First-principles data

| Compound | Space group | System | Functional | Remark | Result |
|---|---|---|---|---|---|
| ordered WSe0.5Te1.5 | #156 | - | HSE06@PBE | - | calculated band gap 1.00 eV |
| SnSSe | - | free-standing 2D crystal | PET-OMat-S (machine-learned potential) | - | formation energy per atom -0.35 eV atom⁻¹ |
| Ga2ScSbSe2Te4 | - | free-standing 2D crystal | DFT-PBE | - | average nearest-neighbor distance 2.756 Å; thickness d from the bottommost to the topmost atom 6.974 Å; cell parameter a 3.940 Å; lattice parameter b 7.204 Å; avg. 1NN shell distance (Ga site) 2.780 Å |
| Co3Ni4Cu3 | #156 | (0001)-plane biaxial strain: -3% | DFT-PBEsol | - | net spin moment 0.65 Bohr magnetons per atom |
| ZnSiN2 | R3m | - | DFT (LDA) | - | θ_D from the mean sound velocity 684.4 K |
| TaMnFe | #38 | -3% uniaxial strain parallel to [100] | DFT-PBEsol | - | atomic volume 12.3 Å³ per atom |
| Mo3ReS7Se | #156 | - | PBE+D3(BJ) | - | atomic volume 17.4 Å³ per atom |
| TiWNb3Ru5 | #6 | - | DFT-PBE | - | average nearest-neighbor distance at the 14-coordinate W site 2.878 Å |
| LuBiAl2O6 | #123 | - | DFT-PBE | - | average electron effective mass 0.42 m_0 |
| NbMoGe2Si2 | #6 | +1.5% biaxial strain parallel to (001), zero out-of-plane strain | DFT (r2SCAN) | - | calculated band gap 0.00 eV |
| SnZnO2 | #129 | - | PBEsol+D3(BJ) | doubtful: it includes the strain energy of another functional's geometry | formation energy per atom -1.22 eV atom⁻¹ |
| Rb2Sn2H5Br | P4/mmm | - | PBE+D3 | doubtful | mean density of states in a window of roughly ±0.2 eV centred on E_F 0.063 states/eV per atom |